Simulation summary

We ran ωB97X-D3(BJ) on gaseous Co(SiH3)(CO)2⁺ (doublet, rearranged, cation of: dicarbonyl(silyl)cobalt) and found that its zero-point energy E_ZP is 1.111 eV.
We ran r2SCAN+rVV10 on the reaction Hf(NEtMe)4 → C12H31HfN4* + H* (by C-H scission; Hf(NEtMe)4 = tetrakis(ethylmethylamido)hafnium) at a full inhibitor layer of (dimethylamino)trimethylsilane (bound by SiMe3(NMe2) → SiC5H14N* + ½ H2; 2.0 per nm²), less one molecule per cell, on clean (110) surface of tungsten (1.48 nm² cell) and found that its QTAIM charge of the reacting W atom at the transition state is 0.16 e, its QTAIM charge of the reacting C atom at the transition state is 0.13 e and its QTAIM charge of the reacting H atom at the transition state is -0.20 e.
We ran r2SCAN with half a core hole on an O atom (of a hydroxyl; neighbours Zn at 2.05 Å (which has 4 O), In at 2.10 Å (5 O), Zn at 2.10 Å (4 O); H at 1.042 Å; 1.04 Å from the defect) at interstitial H (charge +1; as a hydroxyl; nearest metals Zn at 2.5 Å, In at 2.6 Å, Ga at 2.6 Å, Zn at 2.6 Å and Zn at 2.8 Å) in InGaZnO4 in a low-density amorphous state at 4.75 g/cm³ (remark: such values missed their lab check; a learned potential made the glass; includes a lasting rearrangement of the glass) and found that its change in oxygen K-edge X-ray absorption onset energy from that of the same atom without the defect is 1.38 eV and its O K-edge XAS centroid shift vs. the same atom in the defect-free structure is 1.58 eV.
We ran DFT-r2SCAN on GaAs (F-43m) with Sn replacing 1.56% of the Ga atoms (3.4×10²⁰ cm⁻³) (periodic array of neutral dopants, at the undoped r2SCAN lattice, no spin-orbit coupling) (remark: not checked against measurements) and found that its impurity scattering potential for electrons (rms matrix element times cell volume) at q = 0.96 Å⁻¹ and 0.43 eV from the conduction band edge is 73 eV Å³.
We ran DFT-HSE06 on an O vacancy near the interface of Al2O3 on Al0.25Ga0.75N(0001) (1.1 Å into the amorphous Al2O3 from interface 2, the N face, (000-1), of Al0.25Ga0.75N against Al2O3, at a site bonded to 3 Al) (remark: one site in one model; the defect moves or rebonds away from this site) and found that its net spin magnetic moment in charge state +1 is 1 μB, its closest Al–Al distance across the vacancy at charge +1 is 2.99 angstrom and its peak single-atom spin from Hirshfeld population analysis, on Ga, in the +1 charge state is 0.17 μB.
When the gas-phase dissociative ionization e⁻ + SiF2(NHtBu) → SiF(NHtBu)⁺ + F + 2 e⁻ is calculated with r2SCAN-D4//ωB97X-D3(BJ) (remark: not checked against measurements), the thermochemical reaction threshold ΔE(0 K) is 13.16 eV.
When a Ta atom (bonded to 5 Cl, and to O of the surface) of intact adsorbed TaCl5 on amorphous HfO2 with 6.7 OH per nm² (coverage 0.84 per nm²) is calculated with HSE06 ΔSCF on r2SCAN+rVV10 geometries (remark: not checked against measurements; one small patch, and a learned potential made the glass; a bond of the surface opens; less sure for a transition metal in a compound), the Ta 4f7/2 binding energy shift relative to Ta bonded to 5 Cl in gas-phase TaCl5 is -2.59 eV.
When SiGe (F-43m) with In replacing 0.926% of the Si atoms (2.2×10²⁰ cm⁻³) (ordered alloy, periodic array of neutral dopants, at the undoped r2SCAN lattice, no spin-orbit coupling) is calculated with TASK on r2SCAN geometries (remark: not checked against measurements), the E_V − E_F is 0.140 eV and the conduction band edge energy measured from the Fermi level is 1.193 eV.
We ran rev-vdW-DF2//r2SCAN+rVV10 on the reaction Mo(CO)6 → Mo(CO)5* + CO at a full inhibitor layer of 2,2,6,6-tetramethyl-3,5-heptanedione (enol) (bound by Hthd + OH* → C11H19O2* + H2O; 1.4 per nm²), less one molecule per cell, on amorphous SiO2 with 4.1 OH/nm² (1.45 nm² cell) (remark: not checked against measurements; one patch of a glass that a learned potential made; the slab has a lower form) and found that its final-state energy with products adsorbed, relative to reactants at infinite separation is 0.13 eV and its ΔE, separated reactants → separated products is 0.39 eV.
When the gas-phase formation of Mo(C2H5)F5 and Zn(C2H5)F from MoF6 and Zn(C2H5)2 via ligand exchange is calculated with PW6B95-D3(BJ)//ωB97X-D3(BJ) (remark: not checked against measurements), the heat of reaction ΔH at 298 K is -21.5 kJ/mol.
When the association complex formed by RhF6 and Al(CH3)2Cl in the gas phase before they exchange ligands to yield RhClF5 and Al(CH3)2F (quartet) is calculated with PBE0-D3(BJ)//ωB97X-D3(BJ) (remark: not checked against measurements), the enthalpy relative to the separated reactants at 298 K is -327.6 kJ/mol.
We ran DFT-r2SCAN on a tungsten dopant on a hafnium site next to a vacancy on the zirconium sublattice in HfZrO4 (Pc) (an ordered alloy, in its lowest form at each charge) (remark: the supercell may bias an open shell's anisotropy; not checked against measurements) and found that its biaxial strain coefficient of the formation energy ((001) plane, tensile strain positive) in charge state -3, Fermi energy at the valence-band maximum is -33 meV/% and its slope of defect formation energy vs. tensile strain, uniaxial stress along [100], charge -3, Fermi level at the valence band edge is 42 meV/%.
When the band of the C-H stretch of CH2 bonded to C and three Ru (the higher in wavenumber of 2 such; one mode per cell) at the reacting site before the step Et* + H* → C2H6 (earlier: C2H6 dissociates at a bond to H) on bare Ru(0001) (1.0 nm² cell) is calculated with DFT-PBEsol, the avg. bond length (stretching bonds) is 1.187 angstrom.
When an O atom (in C2HF3O2; bonded to H and C) of reacted CF3COOH (inserted into a surface Si-Si bond) on hydrogen-passivated Si(100)-2×1 surface with a single H on every dimer atom (coverage 0.85 per nm²) is calculated with r2SCAN ΔSCF on r2SCAN+rVV10 geometries (remark: other products may be lower), the O 1s binding energy (referenced to the vacuum level of the adsorbate-free surface, calibrated to one measured line) is 538.00 eV.
When the gas-phase reaction Mo(CO)5 + SiF(OH)(OSiH3)2 → MoH(OSiF(OSiH3)2)(CO)5 (second reactant: a molecular model of a silanol beside a fluoride; surface modeled: silica) is calculated with ωB97M-V//ωB97X-D3(BJ) (remark: not checked against measurements), the 298 K activation enthalpy for the singlet channel measured from the separated-reactant asymptote is 62.6 kJ/mol.
We ran B2GP-PLYP-D3(BJ)//ωB97X-D3(BJ) on e + GaHFCl → Cl + GaHF+ + 2e (dissociative ionization, gas phase) (remark: not checked against measurements) and found that its thermochemical reaction threshold ΔE(0 K) is 12.23 eV.